{"compound": "Ti₂TaRh₅", "space_group": "Pbam", "method": "r²SCAN", "dip position in the reflection spectrum [nm]": 540, "dip reflectance [%]": 55}